Crystal & Symmetry & System & Method & Average volume per atom [Å³ per atom] \\
\hline
Cd2SiS4 & I-42m & +1% uniaxial strain along [100] & PBEsol & 24 \\
rhombohedral tetraarsenic triselenide & R-3m, #166 & at 3 GPa & HSE06+D3(BJ) & 20 \\
cubic Ca6ZrSe8 & Fm-3m, #225 & at 2 GPa & r2SCAN+D3(BJ)-ATM & 26 \\
rhombohedral ordered In0.75Ga0.25P0.75As0.25 & R3m, #160 & - & HSE06 & 25 \\